Computed values

Task: estimate the rev-vdW-DF2 result for Ga5BN6 in P-62m, hexagonal (remark: doubtful: the cell and its end members may not have kept one structure).
Answer: formation energy referenced to the P-6m2 phases of BN and GaN 116.9 meV atom⁻¹